First-principles data

Formula	System	Functional	Remark	Result
gaseous C7F8	name: octafluorotoluene	PBE0-D3(BJ)//ωB97X-D3(BJ)	this method's mean absolute error is over its lab check's limit	adiabatic electron affinity 0.85 eV
the gas-phase dissociative electron attachment e⁻ + Ga(O)H → GaO⁻ + H	-	B2GP-PLYP-D3(BJ)//ωB97X-D3(BJ)	not checked against measurements	thermochemical threshold energy at 0 K 0.42 eV
clean (010) face of orthorhombic NiSi (Pnma, shortest axis b)	F atom (bonded to C; one of 6 alike) of intact adsorbed hexafluoroacetylacetone (enol), θ = 0.89 nm⁻²	r²SCAN ΔSCF on r²SCAN+rVV10 geometries	not checked against measurements; the thin slab distorts; the surface is metastable, as it has a lower form	core-level F 1s binding-energy shift (relative to F bonded to C in gaseous Hhfac, 1.35 Å from its heavy neighbour, after adding the adsorbate-free surface's work function) -1.90 eV; initial-state part of the F 1s shift (relative to F bonded to C in gaseous Hhfac, 1.35 Å from its heavy neighbour, after adding the adsorbate-free surface's work function) -0.18 eV; final-state (screening) part of the F 1s shift (relative to F bonded to C in gaseous Hhfac, 1.35 Å from its heavy neighbour, after adding the adsorbate-free surface's work function) -1.72 eV
diamond cubic Si	pair made of a substitutional Sn dopant and interstitial C, charge -1, spin 1/2, about Cs symmetry, nucleus: Si with 3 Si at 2.34 to 2.37 Å and 1 Sn at 2.63 Å, 5.78 Å from the atom with the most spin	HSE06	probably depends on the cell's size; the isotropic part lacks core polarization	isotropic ²⁹Si hyperfine coupling a -91.8 MHz; axial ²⁹Si hyperfine coupling b (A∥ = a + 2b) -6.08 MHz
gas-phase reaction Zr(OMe)3(OEt) → Zr(OMe)3 + OEt	-	a collision-limit estimate on ωB97M(2)//PBE0-D3(BJ)	not checked against measurements	log10 of an upper bound on the high-pressure rate constant in s⁻¹ (200 °C) -31.8; log10 of an upper bound on the high-pressure rate constant in s⁻¹ (300 °C) -22.7; log10 of an upper bound on the high-pressure rate constant in s⁻¹ (400 °C) -16.2
oxygen interstitial in the subsurface region of TaSi₂(10-12) (Si-terminated)	1.0 oxygen atoms per nm², in the most stable of the sites lying up to 2.15 Å under the surface	BEEF-vdW on rescaled rev-vdW-DF2 geometries	the same calculation in rev-vdW-DF2 missed its lab check on pure metals	absorption energy (O taken from gaseous H2O minus H2, negative if exothermic) 1.14 eV; energy relative to O on the surface 2.54 eV
amorphous Al2O3 with 7.2 OH per nm²	Mo(CO)6 adsorbed on a full inhibitor layer of hexafluoroacetylacetone (enol) (bound by Hhfac + OH* → C5HO2F6* + H2O; 2.7 per nm²), 1.11 nm² cell	optB88-vdW//r²SCAN+rVV10	not checked against measurements; one patch of a glass that a learned potential made; the slab has a lower form	molecular adsorption energy (negative if bound) -0.69 eV
amorphous oxide with a metal composition of In:Ga:Zn = 4:2:3	O atom (bonded to 1 In and 2 Ga; 3.15 Å from the defect) at an O vacancy (charge +2; the missing O was bonded to 1 In, 1 Ga and 1 Zn; nearest metals Zn at 2.1 Å, Ga at 2.4 Å, In at 2.5 Å, In at 3.0 Å and Zn at 3.0 Å)	LAK on r²SCAN geometries	such values missed their lab check; a learned potential made the glass; the sign means little, as η is near 1	quadrupole coupling C_Q of ¹⁷O 3.50 MHz